First-principles data

With r2SCAN, we obtain for delafossite CuAlO2 [R-3m, rhombohedral] (+1.6% (0001) biaxial strain) a theoretical E_g^dir of 2.945 eV.
Calculations on ZrSi3O8 [P-4m2] with PBEsol yield a volume per atom of 20 A^3/atom.